Computed values

* Ag2In9Pb (P1), intermediate defect pair: r2SCAN shortest Pb–Pb distance 3.835 angstrom
* Y7PbN8 (P4/mmm), two widely spaced dopants: r2SCAN shortest Pb–Pb distance 4.886 angstrom
* CaCu4Al7Pb (P1), intermediate defect pair: r2SCAN shortest Pb–Pb distance 3.377 angstrom
* Ta4Ir4Al7Pb (C2/m), far pair: r2SCAN shortest Pb–Pb distance 4.577 angstrom
* Ga9Al16Pb2P18As9 (Cm), two widely spaced dopants: PBEsol shortest Pb–Pb distance 6.803 angstrom